Simulation summary

GGA-PBE run on WC-type NbN(11-20), t_film = 7.4 Å finished: mean distance to the nearest neighbour = 2.149 Å, distance between the film's outermost nuclei = 5.729 Å, shortest distance between two atoms = 2.057 Å
LDA run on lanthanum yttrium oxide LaYO₃ (C2/m), (001) face, t_film = 5.7 Å finished: mean distance to the nearest neighbour = 2.235 Å, distance between the film's outermost nuclei = 4.603 Å, shortest distance between two atoms = 2.208 Å
GGA-PBEsol run on CuSn4, (110) film, about 8 Å thick, with In for the outermost Sn finished: mean distance to the nearest neighbour = 2.670 Å, height between the outermost atoms = 7.525 Å, distance from a replaced site to the nearest atom of the rest of the film = 2.776 Å
GGA-PBEsol run on lithium iodide LiI, film, in (110) orientation,, ca. 10 Å thick, outermost lithium exchanged for copper finished: mean distance to the nearest neighbour = 2.711 Å, height between the outermost atoms = 8.367 Å, distance from a replaced site to the nearest atom of the rest of the film = 2.513 Å
PBE+D3(BJ) run on GeSiP₂ (Cm), ultrathin sheet, 2L finished: mean distance to the nearest neighbour = 2.305 Å, height between the outermost atoms = 10.82 Å, mean spacing of the layers = 6.034 Å
PBE+D3(BJ) run on Hg₂AsI (R3m), ultrathin sheet, 1-layer slab finished: mean distance to the nearest neighbour = 2.693 Å, height between the outermost atoms = 4.154 Å, lattice constant a = 4.524 Å
GGA-PBEsol run on Au-In compound AuIn (P4/mmm), (110) face, t_film = 15.6 Å finished: mean distance to the nearest neighbour = 2.922 Å, distance between the film's outermost nuclei = 13.10 Å, shortest distance between two atoms = 2.922 Å
GGA-PBEsol run on V-Co-Sn compound VCo₂Sn (Fm-3m), (110) face, t_film = 8.4 Å finished: mean distance to the nearest neighbour = 2.385 Å, distance between the film's outermost nuclei = 6.994 Å, shortest distance between two atoms = 2.291 Å